DFT results

With r2SCAN meta-GGA, we obtain for a neutral S vacancy (site 1 of 2) in TlFeS2 [C2/m] (32-atom cell) an electron spin polarization in an energy window around EF of 69.60 %, a total spin moment ms of the cell of 26 μ_B and a maximum local spin moment of 3.212 μ_B.
Calculations on the (101) surface plane of Co-Cu-Al compound Co2CuAl3 [P4/mmm, no. 123] (film 8.1 angstroms in thickness) with HSE06 hybrid DFT yield an electron spin polarization in an energy window around EF of 17.41 % and a maximum local spin moment of 1.694 μ_B.
Calculations on a Cr atom occupying a Ti lattice site in L12 Pt3Ti (substitution level 1/8) with HSE06 hybrid DFT yield an electron spin polarization in an energy window around EF of 26.00 %, a total spin moment ms of the cell of 4.023 μ_B and a maximum local spin moment of 3.833 μ_B.
Calculations on the (001) surface plane of Fe-Pt compound Fe2Pt [I41/amd, no. 141] (film 16.9 angstroms in thickness) with DFT (PBEsol) (remark: doubtful) yield an electron spin polarization in an energy window around EF of -49.20 %.
Calculations on a neutral missing Yb atom in MgCu2-type Fe2Yb (24 atoms per supercell) with r2SCAN meta-GGA yield an electron spin polarization in an energy window around EF of -81.68 %, a total spin moment ms of the cell of 40.04 μ_B and a maximum local spin moment of 2.716 μ_B.
With r2SCAN+rVV10, we obtain for the (110) surface plane of Mn-Ni-Sn compound MnNiSn [F-43m, no. 216] (film 6.1 angstroms in thickness) (remark: doubtful) an electron spin polarization in an energy window around EF of -5.54 %.
With DFT (PBEsol), we obtain for a Li atom occupying a Co lattice site (site 3 of 3) in Co3TeO6 [R3, no. 146] (substitution level 1/12) (remark: not the ground state; doubtful) an electron spin polarization in an energy window around EF of -67.65 %, a total spin moment ms of the cell of 33.98 μ_B and a maximum local spin moment of 2.596 μ_B.
With BEEF-vdW, we obtain for the La-Y-Fe-Ni compound LaY2Fe8Ni [R3m, no. 160] an electron spin polarization in an energy window around EF of -53.39 % and a maximum local spin moment of 2.495 μ_B.
Calculations on a Ni atom occupying a Zn lattice site in La2FeZnC (lanthanum iron zinc carbide) [P4/mmm, no. 123] (substitution level 1/6) with HSE06 hybrid DFT yield an electron spin polarization in an energy window around EF of 11.07 % and a maximum local spin moment of 2.750 μ_B.
With r2SCAN meta-GGA, we obtain for a F atom occupying an O lattice site in CrSnO2 (chromium tin oxide) [R-3m, no. 166] (substitution level 1/14) an electron spin polarization in an energy window around EF of 6.95 %, a total spin moment ms of the cell of 20.76 μ_B and a maximum local spin moment of 2.638 μ_B.
Calculations on Ba3ScTi2O9 [P-3m1] with HSE06 hybrid DFT (remark: doubtful) yield an electron spin polarization in an energy window around EF of -82.14 %.
Calculations on a neutral Ni-on-Si antisite defect (9-fold site) in HfNi6Si4 (hafnium nickel silicide) [P-6m2, no. 187] (33 atoms per supercell) with DFT (PBEsol) yield an electron spin polarization in an energy window around EF of -6.07 %, a total spin moment ms of the cell of 0.337 μ_B and a maximum local spin moment of 0.281 μ_B.
With r2SCAN meta-GGA, we obtain for a neutral N-on-Cr antisite (8-fold site) in Cr8N [P42/mnm] (36-atom cell) (remark: doubtful) an electron spin polarization in an energy window around EF of -2.15 %, a total spin moment ms of the cell of 3.361 μ_B and a maximum local spin moment of 2.115 μ_B.
With DFT (PBEsol), we obtain for the (11-20) surface of CsPrS2 [R-3m] (8.4 Å film) an electron spin polarization in an energy window around EF of 100 % and a maximum local spin moment of 1.978 μ_B.
Calculations on the (010) surface plane of La-Y-Co compound LaYCo2 [Amm2, no. 38] (film 4.0 angstroms in thickness) with r2SCAN meta-GGA yield an electron spin polarization in an energy window around EF of 45.83 % and a maximum local spin moment of 1.801 μ_B.
With DFT (PBEsol), we obtain for the (110) surface of CrMnRuSb [F-43m] (4.3 Å film) (remark: doubtful: the cells may be in different spin or electronic states, so their differences needn't come from the stated change) an electron spin polarization in an energy window around EF of 23.23 %.
With optB88-vdW, we obtain for Sc3CoIn2 [P4/mmm] (remark: doubtful: a missing or small moment may come from starting with too little spin, or none) an electron spin polarization in an energy window around EF of -1.71 %.
Calculations on the (11-20) surface plane of PtNiO2 (platinum nickel oxide) [R-3m, no. 166] (film 7.1 angstroms in thickness) with HSE06 hybrid DFT (remark: not the ground state; doubtful) yield an electron spin polarization in an energy window around EF of 86.37 %.
With DFT-LDA, we obtain for the (110) surface plane of NaCl-type NpTe (film 10.8 angstroms in thickness) an electron spin polarization in an energy window around EF of 91.13 % and a maximum local spin moment of 3.989 μ_B.
Calculations on a Ga atom occupying a Co lattice site (site 2 of 2) in C14 Laves phase Co2Ta (Ga doping level: 12.5%) with DFT (PBEsol) (remark: doubtful: the cells may be in different spin or electronic states, so their differences needn't come from the stated change) yield an electron spin polarization in an energy window around EF of -5.42 %.
Calculations on the (100) surface plane of Ru-Ir-Co compound RuIr2Co [I4/mmm, no. 139] (film 5.6 angstroms in thickness) with N12 (remark: doubtful: the cells may be in different spin or electronic states, so their differences needn't come from the stated change) yield an electron spin polarization in an energy window around EF of -1.54 % and a maximum local spin moment of 0.909 μ_B.
With vdW-DF, we obtain for Sr2FeNiO6 (strontium iron nickel oxide) [Fm-3m, no. 225] (remark: doubtful) an electron spin polarization in an energy window around EF of -23.42 %.
Calculations on a Pt atom occupying a Co lattice site (next to 7 Si) in Ru3Co5Si8 (ruthenium cobalt silicide) [R3, no. 146] (substitution level 1/10) with BLYP yield an electron spin polarization in an energy window around EF of -7.48 %, a total spin moment ms of the cell of 1.573 μ_B and a maximum local spin moment of 0.297 μ_B.
Calculations on the (110) surface of Fe2Al [I41/amd] (3.8 Å film) with r2SCAN+rVV10 (remark: doubtful) yield an electron spin polarization in an energy window around EF of -23.98 %.